First-principles data

Task: estimate the LAK + Boltzmann transport with a constant relaxation time result for Li2Sr3 in P4_2/mnm, #136 (r2SCAN-optimized geometry) (remark: the same calculation in r2SCAN missed its lab check on Hall coefficients for a constant mean free path; the structure isn't fully relaxed; the mean Hall coefficient's sign depends on the scattering that is assumed).
Answer: ordinary Hall coefficient R0 at 295 K in a weak field parallel to a (negative for electron-like carriers) 5.02 ×10⁻¹⁰ m³/C, 295 K low-field ordinary Hall coefficient (B along c, electrons negative, holes positive) -11.8 ×10⁻¹⁰ m³/C and orientationally averaged weak-field ordinary Hall coefficient at 295 K -0.599 ×10⁻¹⁰ m³/C

Q: What does harmonic transition-state theory on optB88-vdW//rev-vdW-DF2 give for the reaction C2H6* → 2 CH3* on Si-terminated MnP-type RhSi(011) (axes b < a < c) (remark: the same calculation in rev-vdW-DF2 missed its lab check on barriers)?
A: The log10 of the rate constant of the forward reaction in s⁻¹ at 200 °C is -10.3, the log10 of the rate constant of the forward reaction in s⁻¹ at 300 °C is -6.2, the log10 of the rate constant of the forward reaction in s⁻¹ at 400 °C is -3.3, the log10 of the reverse rate constant in s⁻¹ at 300 °C, per site at unit coverages is -13.2 and the base-10 logarithm of the reactive sticking coefficient at 300 °C is -17.5.

Task: estimate the r2SCAN+rVV10 result for Co(CO)3(NO) precursor or reactant on a fluorinated α-Al2O3(0001) surface with 15.3 bridging fluorine atoms per nm² (0.73 intact molecules per nm²).
Answer: adsorption-induced deformation energy of the surface 0.00 eV, adsorbate deformation energy 0.00 eV, interaction energy between the distorted adsorbate and distorted surface -0.40 eV and nonlocal vdW term of the adsorption energy -0.30 eV

Q: What does r2SCAN-D4//ωB97X-D3(BJ) give for the gas-phase dissociative ionization e⁻ + ZrCl3(NHMe) → ZrCl3⁺ + NHMe + 2 e⁻ (remark: not checked against measurements)?
A: The thermochemical threshold at 0 K is 11.65 eV.